| Compound | Symmetry | Case | Theory | Result | measured |
|---|---|---|---|---|---|
| MgF2 (magnesium fluoride) | #162 | - | HSE06 | calculated lowest direct bandgap 9.47 eV | MgF2 (P42/mnm): band gap 12.0 eV |
| C49 TiSi2 | Cmcm | (131) surface, slab: large | the study of adsorption in BEEF-vdW (on RPBE's structures) | σ_BEEF-vdW(ΔE_ads(Cl)) 0.15 eV; σ(E_ads) of OH from the BEEF-vdW ensemble 0.17 eV; BEEF-vdW ensemble spread of the difference between the Cl* and OH* binding energies 0.06 eV | - |
| Ra3Mo2O9 | R-3m | - | r²SCAN+U | optical dielectric constant 4.78; min ω_opt(Γ) -209 1/cm; highest zone-centre vibrational frequency including the LO shift 845 1/cm | - |
| B2LaO10Si2Y | #7 | - | HSE06 | E_f -3.11 eV/atom | - |
| K2BiNbO6 | Fm-3m | - | r²SCAN | atomic volume 13.6 Å³/atom | - |
| C3LaO | #164 | - | r²SCAN+rVV10 | E_f -1.31 eV/atom | - |
| (2 1 0)-oriented double perovskite BYNO surface | - | - | r²SCAN | E_surf 1.30 J/m^2 | - |
| half-Heusler AuScSn | #216 | - | r²SCANh | magnetic moment 0.00 μB per atom | - |
| HfNi15O56Y16 | #166 | - | r²SCAN+U | mass density 5.86 g cm⁻³; decomposition energy (negative if stable) 68 meV/atom | - |
| hcp Cu | P63/mmc | (20-21) surface | r²SCAN | WF 4.65 eV | Cu (phase not stated): work function 4.65 eV (polycrystal or average over low-index faces) |
| Ir22Nb7Zn7 | #12 | - | r²SCAN | E_f -0.53 eV/atom | - |
| AlAsBBiO6 | #4 | - | DD-r²SCANH with spin-orbit coupling | calculated band-gap energy 5.43 eV | - |
| AsSc4Se3 | #139 | - | r²SCAN | atomic volume 20.4 Å³/atom | - |
| B2Co2Lu | #139 | isolated Cu solute atom | r²SCAN | Cu solution enthalpy 0.84 eV; dissolution energy of copper at saturation 0.88 eV; Cu impurity relaxation volume Ω_rel -1.8 Å³; change in heat of solution ΔH_sol on going from the elemental reference to saturation 0.04 eV | - |
| WTe3O12 | P21 | no spin | r²SCAN+rVV10 | calculated lowest direct bandgap 2.15 eV | - |
| Ni12Si3Ti | #229 | - | r²SCAN | mass density 8.16 g cm⁻³; decomposition energy (negative if stable) 17 meV/atom; E_coh 5.09 eV/atom; density of states at the Fermi energy 0.42 per eV per atom | - |